DFT results

magnesite (MgCO3) (space group R-3c) by r2SCAN meta-GGA => density 3.04 g/cm³, energy above competing phases -149 meV/atom; vs experiment: density 3 g/cm³ (magnesite)